compound	space group	case	theory	result
sulvanite-type Cu3VTe4	P-43m	neutral Cu vacancy	r²SCAN	change in net magnetic moment per vacancy 0.00 μB
GaAsO2	P6_3/mmc	-	r²SCAN	formation energy per atom -1.37 eV/atom